{"compound": "m-HfO₂", "system": "H–Y complex (Hᵢ–Y_Hf), charge -1, spin 1/2, about C1 symmetry, nucleus: Hf with 7 O at 2.05 to 2.24 Å, 3.54 Å from the atom with the most spin", "method": "HSE06", "remark": "this charge is never the stable one", "integrated spin magnetization in the atom's Voronoi volume [electrons]": 0.011, "d-projected spin magnetization within the atom's PAW sphere [electrons]": 0.010}
{"compound": "m-ZrO₂", "system": "Ga–Cl complex (Ga_Zr–Cl_O), charge -1, spin 1/2, on the O site with 3 Zr at a mean 2.09 Å, about C1 symmetry, nucleus: Zr with 6 O at 2.12 to 2.29 Å and 1 Cl at 2.51 Å, with the most spin", "method": "r²SCAN on HSE06 geometries", "remark": "this charge is never the stable one", "integrated spin magnetization in the atom's Voronoi volume [electrons]": 0.322}
{"compound": "HfZrO4", "space_group": "Pc", "system": "Al on Hf's site next to F on O's site, polar orthorhombic phase, Hf and Zr in alternate (001) planes, charge -1, spin 1/2, on the O site with 2 Hf and 1 Zr at a mean 2.11 Å, about C1 symmetry, nucleus: Zr with 6 O at 2.05 to 2.25 Å and 1 F at 2.56 Å, with the most spin", "method": "PBEsol on HSE06 geometries", "integrated spin magnetization in the atom's Voronoi volume [electrons]": 0.362}
{"compound": "4H-SiC", "space_group": "P63mc", "system": "Os on Si's site, 4H polytype, charge +2, spin 1, on the quasi-cubic site of Si, about C3v symmetry, nucleus: C with 4 Si at 1.88 to 1.89 Å, 4.8 Å from the atom with the most spin, mean of 3 alike", "method": "r²SCAN on HSE06 geometries", "integrated spin magnetization in the atom's Voronoi volume [electrons]": 0.010}